Compound & System & Theory & Remark & Result \\
\hline
bare NiSi(010) slab cut from the Pnma cell with b as its shortest edge & reaction MoO2Cl2 → MoO2Cl* + Cl*, cell footprint 1.13 nm², gas pressure set to 10 Pa & transition-state theory on optB88-vdW//r2SCAN+rVV10 & r2SCAN+rVV10 missed its lab check on sticking probabilities; a higher saddle may lie on the way; a structure isn't fully relaxed; includes a rearrangement of the surface; its electronic state is in doubt; the adsorbed molecule has a nearly broken bond; the path was followed in a higher electronic state; the saddle may be that of another motion; the slab has a lower form & Arrhenius activation energy E_a with the adsorbed state as initial state, T = 250 °C 1.16 eV; lg(k/s⁻¹) for the reaction starting from the adsorbed state, 250 °C 1.3; log10 of the forward turnover frequency in s⁻¹ at 250 °C, neglecting the reverse reaction 1.3 \\
amorphous MoO₃ slab with a surface OH density of 4.1 per nm², modeling the native oxide on molybdenum & reaction BuPO3H2* → BuPO3H2 at a full inhibitor layer of butylphosphonic acid (bound by BuPO3H2 + OH* → PC4H10O3* + H2O; 3.4 per nm²), 1.46 nm² periodic slab model & transition-state theory on r2SCAN+rVV10 & this method missed its lab check on layers' densities and losses; from a constrained structure, not a true saddle; one patch of a glass that a learned potential made; with estimated vibrations & log₁₀ of the net reaction rate per surface site (s⁻¹) at 150 °C, side reactions ignored -8.6; log₁₀ of the net reaction rate per surface site (s⁻¹) at 250 °C, side reactions ignored -3.0; log₁₀ of the net reaction rate per surface site (s⁻¹) at 350 °C, side reactions ignored 0.7; log₁₀ of the net reaction rate per surface site (s⁻¹) at 450 °C, side reactions ignored 2.8 \\
a-HfO₂ slab with 6.7 surface OH per nm² & reaction O-H* + HfCp(NMe2)3 → O-Hf(C5H5)(NMe2)2* + HNMe2 (HfCp(NMe2)3 = (cyclopentadienyl)tris(dimethylamido)hafnium) at a full inhibitor layer of 1-hexyne (bound by BuCCH + OH* → C6H9* + H2O; 5.0 per nm²), cell footprint 1.19 nm², gas pressure set to 10 Pa & transition-state theory on optB88-vdW//r2SCAN+rVV10 & not checked against measurements; from a constrained structure, not a true saddle; one patch of a glass that a learned potential made; the final products' energy is unknown; with estimated vibrations & log₁₀ of the net reaction rate per surface site (s⁻¹) at 150 °C, side reactions ignored -90.7; log₁₀ of the net reaction rate per surface site (s⁻¹) at 250 °C, side reactions ignored -74.7; log₁₀ of the net reaction rate per surface site (s⁻¹) at 350 °C, side reactions ignored -63.9 \\
bare Ru(0001) & reaction [C2H3O2]* + Ru(acac)3 → acac* + [C2H3O2]Ru(acac)2* (Ru(acac)3 = tris(acetylacetonato)ruthenium) at a full inhibitor layer of acetic acid (bound by AcOH → C2H3O2* + ½ H2; 7.6 per nm²), 1.57 nm² cell, gas at 10 Pa & transition-state theory on rev-vdW-DF2//r2SCAN+rVV10 & not checked against measurements; a structure isn't fully relaxed; a surface atom is drawn up, over an unknown barrier; from a constrained structure, not a true saddle; its electronic state is in doubt; with estimated vibrations & lg(k/s⁻¹) for the reaction starting from the adsorbed state, 250 °C -52.2 \\
a-SiO₂ slab with 4.1 surface OH per nm² & reaction C10H23Si* + H2 → C10H24Si + H* at a full inhibitor layer of (dimethylamino)dimethyl(octyl)silane (bound by SiMe2(nOct)(NMe2) + H* → SiC10H23* + C2H7N; 2.8 per nm²), cell footprint 1.45 nm², gas pressure set to 10 Pa & transition-state theory on r2SCAN+rVV10 & this method missed its lab check on layers' densities and losses; crowded by its periodic images; one patch of a glass that a learned potential made; the reference surface relaxed to a lower form; the slab has a lower form & log₁₀ of the net reaction rate per surface site (s⁻¹) at 150 °C, side reactions ignored -26.6; log₁₀ of the net reaction rate per surface site (s⁻¹) at 250 °C, side reactions ignored -21.1; log₁₀ of the net reaction rate per surface site (s⁻¹) at 350 °C, side reactions ignored -17.3; log₁₀ of the net reaction rate per surface site (s⁻¹) at 450 °C, side reactions ignored -14.6 \\
bare W(110) & H2O adsorbed on a full inhibitor layer of benzenethiol (bound by PhSH → C6H5S* + ½ H2; 2.0 per nm²), 1.48 nm² cell & transition-state theory on r2SCAN+rVV10 & this method missed its lab check on layers' densities and losses & Arrhenius activation energy of molecular desorption at 250 °C 0.24 eV; log10(ν_des / s⁻¹) for desorption of the intact molecule at 250 °C 14.5; log10[k_des,mol (s⁻¹)] at 150 °C 11.6; log10[k_des,mol (s⁻¹)] at 250 °C 12.1; log10[k_des,mol (s⁻¹)] at 350 °C 12.5; log10[k_des,mol (s⁻¹)] at 450 °C 12.7 \\
hydroxylated monoclinic ZrO₂ (1̄11) surface with a bridging OH density of 4.5 nm⁻² & reaction [C4H9S]* + MoO2Cl2 → Cl* + [C4H9S]MoO2Cl* at a full inhibitor layer of butanethiol (bound by BuSH + OH* → C4H9S* + H2O; 3.0 per nm²), 1.33 nm² periodic slab model & ωB97M-V//r2SCAN+rVV10 & not checked against measurements; in the adsorbed product the ligand only bridges to the surface & energy of the adsorbed products relative to the separated reactants -2.34 eV \\
a-Si₃N₄ (F: 4.3 nm⁻², NH: 4.3 nm⁻²) & methoxo(methyl)bis(methylcyclopentadienyl)hafnium adsorbed, 1.16 nm² periodic slab model & r2SCAN+rVV10 & one patch of a glass that a learned potential made; the slab has a lower form & change in the surface-normal dipole moment per cell on adsorption, positive if its positive end is on the vacuum side 0.35 e Å; adsorption-energy ZPE correction 0.05 eV; adsorption entropy from harmonic vibrational frequencies at 250 °C and 1 bar -213 J/(mol K) \\
Co (0001), bare & reaction MoO2Cl2 → MoO2Cl2* (between the inhibitors) at a full inhibitor layer of butanal (bound by butanal → C4H7O* + ½ H2; 6.1 per nm²), less one molecule per cell,, cell footprint 1.47 nm², gas pressure set to 10 Pa & transition-state theory on rev-vdW-DF2//r2SCAN+rVV10 & not checked against measurements; from a constrained structure, not a true saddle; the inhibitors move aside, over an unknown barrier; the product can fall back, so it assumes a further step that takes 1 s; the reference layer relaxed to a lower form; the top may be a constrained point on the way into the layer; with estimated vibrations & log₁₀ of the net reaction rate per surface site (s⁻¹) at 250 °C, side reactions ignored -4.9; log₁₀ of the net reaction rate per surface site (s⁻¹) at 400 °C, side reactions ignored -4.4; log₁₀ of the net reaction rate per surface site (s⁻¹) at 550 °C, side reactions ignored -5.9 \\
NH-terminated TiN(111) (a full NH monolayer on the sites of the next N layer) & reaction MoF6 → MoF5* + F*, 0.93 nm² periodic slab model & r2SCAN+rVV10 & this method missed its lab check on barriers; a structure isn't fully relaxed; crowded by its periodic images; the adsorbed molecule is an ion & reaction barrier from the adsorbed state 1.12 eV \\
Si0.5Ge0.5(100), with OH on each dimer's Si and H on its Ge, on alternate sides of the row & MoCl5 adsorbed on a full inhibitor layer of (dimethylamino)trimethylsilane (bound by SiMe3(NMe2) + H* → SiC3H9* + C2H7N; 3.3 per nm²), 1.22 nm² cell & rev-vdW-DF2//r2SCAN+rVV10 & not checked against measurements; one random arrangement of the alloy & energy of molecular adsorption, with negative values meaning bound -0.68 eV \\
Mo (110), bare & MoF6 adsorbed on a full inhibitor layer of pyridine (bound by pyridine → C5H4N* + ½ H2; 4.6 per nm²), cell footprint 1.54 nm², gas pressure set to 10 Pa & transition-state theory on rev-vdW-DF2//r2SCAN+rVV10 & not checked against measurements; each molecule is taken to wait as the bound ion; the adsorbed precursor is ionized, so this holds only at about one per cell; with estimated vibrations & log10 θ_eq of the intact molecule at 400 °C, neglecting reactions 0.0 \\
bare Cu(111) & reaction Cu(dmap)2 → C10H23CuN2O2* + H* (by C-H scission; Cu(dmap)2 = bis(1-dimethylamino-2-propoxo)copper), 1.48 nm² cell & RPBE//r2SCAN+rVV10 & not checked against measurements & annealed-surface reaction energy, separated reactants to adsorbed products 0.32 eV \\
clean c-TaN(100), distorted & reaction C4H12NSi* → CH3* + C3H9NSi* at a full inhibitor layer of bis(dimethylamino)dimethylsilane (bound by SiMe2(NMe2)2 → SiC4H12N* + C2H6N*; 1.3 per nm²), 1.54 nm² periodic slab model & transition-state theory on rev-vdW-DF2//r2SCAN+rVV10 & r2SCAN+rVV10 missed its lab check on layers' densities and losses; a structure isn't fully relaxed; its electronic state is in doubt; the ideal slab's distortion is peculiar to this cell; with estimated vibrations & Arrhenius E_a,fwd at 250 °C 1.43 eV; 250 °C rate constant in the forward direction, as log10(k/s⁻¹) -0.9; log10 of the forward turnover frequency in s⁻¹ at 250 °C, neglecting the reverse reaction -0.9 \\